First-principles data

CuBS₂ (101) deposited on NiSi₃P₄ (100); r2SCAN+rVV10 with HSE06 band edges; valence band offset Ev(CuBS₂) − Ev(NiSi₃P₄): -0.550 eV; conduction band offset Ec(CuBS₂) − Ec(NiSi₃P₄): 1.27 eV
Zr (101̄1) on top of B₆P (101̄1); r2SCAN+rVV10 (remark: this method failed a lab check: work of separation); separation work: 4.69 J/m2
P63/mmc Co(10-10) on P42/nmc ZrO2(001), fit 2; r2SCAN+rVV10 with HSE06 band edges (remark: this method failed a lab check: a barrier's change between two metals on one substrate); electron injection barrier: 1.47 eV; hole injection barrier: 4.22 eV
Sb (011̄5) on top of BaSrTi₂O₆ (110) [perovskite (100)]; r2SCAN+rVV10 (remark: this method failed a lab check: work of separation); separation work: 0.375 J/m2
HfTi₃N₄ (hafnium titanium nitride) (space group Cmmm); DFT-r2SCAN; density ρ: 7.80 g/cm³; energy relative to competing phases: 31 meV/atom; cohesive energy (E_coh): 6.85 eV per atom; density of states at the Fermi energy: 0.41 per eV per atom
Sn (100) in contact with TaC (110); r2SCAN+rVV10; ideal work of separation (W_sep): 2.65 J/m2; work of adhesion Wad (at most 2γ_metal): 1.19 J/m2; θc: 0 deg; film–substrate separation: 2.30 Å
junction between ZnTe₀.₅S₀.₅ and Al₀.₈₁₂₅In₀.₁₈₇₅P on GaAs₀.₇₁P₀.₂₉(110); HSE06 + SOC (remark: this method failed a lab check: barrier for electrons); conduction band offset Ec(In₀.₁₈₇₅Al₀.₈₁₂₅P) − Ec(ZnS₀.₅Te₀.₅): -0.439 eV
Cd2SnGeN4 (space group I-4); an estimate of the branch point (r2SCAN); EBP − E_VBM: 1.47 eV
Li₂O (111) deposited on KMgF₃ (100); r2SCAN+rVV10 with HSE06 band edges; valence band offset Ev(Li₂O) − Ev(KMgF₃): 3.35 eV; conduction band offset Ec(Li₂O) − Ec(KMgF₃): 0.222 eV
WSe₂ (0001) on top of zinc-blende BN (110); r2SCAN+rVV10; separation work: 0.341 J/m2; closest atomic contact across the interface: 3.27 Å; interface dipole Δ: 0.0914 eV
α-PbO2-type tin dioxide (space group Pbcn), partner: Ag(001); r2SCAN+rVV10; adhesion energy per unit area on Ag(001) calculated with r2SCAN+rVV10: 1.40 J/m2; adhesion-to-cohesion ratio for contact with silver (001) at the r²SCAN-rVV10 level: 0.55; γ_int with Ag(001) (r²SCAN+rVV10): 1.60 J/m2
YCuSn intermetallic (space group P6₃mc); r2SCAN+rVV10; average volume per atom: 21.2 Å³ per atom
NaBr (110) deposited on TiCoSb (110), fit 2; r2SCAN+rVV10 with HSE06 band edges; valence band offset Ev(NaBr) − Ev(TiCoSb): -3.85 eV; conduction band offset Ec(NaBr) − Ec(TiCoSb): 0.0835 eV
NaLiSrSiO₄ (space group I4̄); DFT-r2SCAN; density ρ: 3.65 g/cm³; energy relative to competing phases: 19 meV/atom; cohesive energy (E_coh): 5.35 eV per atom
Ru (101̄1) on top of ZnO (101̄0); r2SCAN+rVV10 (remark: this method failed a lab check: work of separation); separation work: 1.96 J/m2
P-62m TaN(11-20) on C2/m Ga2O3(100); r2SCAN+rVV10 with HSE06 band edges (remark: this method failed a lab check: a barrier's change between two metals on one substrate); electron injection barrier: 1.11 eV; hole injection barrier: 3.06 eV
AgBr (100) deposited on RbI (100); r2SCAN+rVV10 with HSE06 band edges; valence band offset Ev(AgBr) − Ev(RbI): 0.908 eV; conduction band offset Ec(AgBr) − Ec(RbI): -1.75 eV
NaCl (100) contacted by tetragonal YSi₂ (001); r2SCAN+rVV10 with HSE06 band edges (remark: this method failed a lab check: a barrier's change between two metals on one substrate); electron injection barrier: 3.00 eV; hole injection barrier: 3.68 eV
CdCl₂ (0001) on top of ThO₂ (111); r2SCAN+rVV10; separation work: 0.417 J/m2; closest atomic contact across the interface: 3.27 Å; interface dipole Δ: -0.359 eV
Ta₂Co intermetallic (space group I4/mcm); DFT-r2SCAN; computed band gap: 0.00 eV; vs measured: band gap 0 eV (C16, a metal, no gap)
Er₂RuIr intermetallic (space group Fm3̄m), (211) facet; DFT-r2SCAN; E_vac − EF: 3.33 eV
AgBr (110) deposited on BaNb₂O₆ (021), fit 3; r2SCAN+rVV10 with HSE06 band edges; valence band offset Ev(AgBr) − Ev(BaNb₂O₆): 1.99 eV; conduction band offset Ec(AgBr) − Ec(BaNb₂O₆): -0.410 eV
hexagonal Co (0001) on top of NiSi₂ (111); r2SCAN+rVV10; separation work: 3.32 J/m2; closest atomic contact across the interface: 2.14 Å; contact potential: 0.380 eV
Fm-3m Au(111) on P-31m CaSb2O6(11-20); r2SCAN+rVV10; closest atomic contact across the interface: 2.15 Å; interface dipole Δ: -1.12 eV